Task: estimate the transition-state theory on r2SCAN+rVV10 (no better than guessing on published processes) result for the initial uptake of tricarbonyl(trimethylenemethane)ruthenium after the inhibitor 3-hexyne (100 Pa; a layer with a one-molecule gap in each cell wherever it stays) on bare Ru(0001) versus amorphous SiO2 with 4.1 OH per nm² (precursor at 10 Pa) (remark: this method missed its lab check on sticking probabilities; first steps on ideal surfaces, not a film's selectivity; one patch of a glass that a learned potential made; the limits are for a further step that takes 1 s or no time; the reference surface relaxed to a lower form; the slab has a lower form; this approach missed its lab check on selectivity; uptake on Ru(0001) is rough).
Answer: lower bound on the base-10 logarithm of the uptake rate on Ru(0001) relative to SiO₂ at 250 °C -3.7, lower bound on the base-10 logarithm of the uptake rate on Ru(0001) relative to SiO₂ at 350 °C -2.9, upper limit of log10(R_Ru(0001)/R_SiO₂) for uptake at 250 °C -2.2 and upper limit of log10(R_Ru(0001)/R_SiO₂) for uptake at 350 °C 0.3